When SrGe₄ in #166 is calculated with r2SCAN, the modulus of rigidity (G) is 42 GPa and the E is 100 GPa. When Mn₂HfTe₄ in #10 is calculated with r2SCAN+rVV10, the modulus of rigidity (G) is 29 GPa and the E is 72 GPa. We ran r2SCAN+U on La₂Cu(SeO₃)₄ in #14 and found that its modulus of rigidity (G) is 22 GPa and its E is 58 GPa. We ran r2SCAN on LaY₂RhAl₃Si₂ in #38 and found that its modulus of rigidity (G) is 65 GPa and its E is 159 GPa. Experimentally, Bi2Se3 (R-3m) has a Young's modulus of 70 GPa (360 nm film on c-plane sapphire, nanoindentation). We ran r2SCAN+rVV10 on Bi₂Se₃ in #14 and found that its modulus of rigidity (G) is 15 GPa and its E is 40 GPa. We ran r2SCAN on ZrWN₂ in #62 and found that its modulus of rigidity (G) is 158.9 GPa and its E is 406 GPa. When Y₃Fe₄Ni₂Ge₆ in #139 is calculated with r2SCAN, the modulus of rigidity (G) is 56 GPa and the E is 144 GPa. When Cu5FeSc6O13 in P-6m2 is calculated with r2SCAN+U, the modulus of rigidity (G) is 49 GPa. When Cr₂Se₂S in #2 is calculated with r2SCAN+rVV10, the modulus of rigidity (G) is 50 GPa and the E is 121 GPa. When LiMnN in P4/nmm is calculated with r2SCAN, the modulus of rigidity (G) is 48 GPa and the E is 124 GPa. In experiments on CoO (Fm-3m), the shear modulus is 72 GPa (polycrystal, 298 K) and the Young's modulus is 170 GPa. We ran r2SCAN on zincblende CoO and found that its modulus of rigidity (G) is 37 GPa and its E is 103 GPa. When ZnCr₂O₂(PO₄)₂ in #14 is calculated with r2SCAN+U, the modulus of rigidity (G) is 67 GPa and the E is 168 GPa.